First-principles data

SnNaScS4 (Imma) / AM05 / calculated smallest direct gap: 0.458 eV
LaScOSe2 (P4/nmm), on the lattice of LaInOSe2 / PBE0 / calculated smallest direct gap: 1.748 eV
Ti2SnSSe5 (P3m1) / r2SCAN meta-GGA (remark: doubtful: the gap is so narrow that the bands may be crossed or inverted) / calculated smallest direct gap: 0.208 eV
Cu2MgCl4 (Aem2), at 1 GPa / HSE06 hybrid DFT / calculated smallest direct gap: 2.981 eV
B4P3As (Amm2) / HSE06 hybrid DFT / calculated smallest direct gap: 1.982 eV
MgBa2S2Br2 (I4/mmm), +3.6% equibiaxial strain in (001), other strain components zero / r2SCANh / calculated smallest direct gap: 3.992 eV
Ga2SrBaF10 (Imm2) / HSE06 hybrid DFT / calculated smallest direct gap: 7.480 eV
In2Ba3As2P2 (Cm), under biaxial strain of -0.75% in the (001) plane / GW (G₀W₀@r2SCAN) / calculated smallest direct gap: 0.982 eV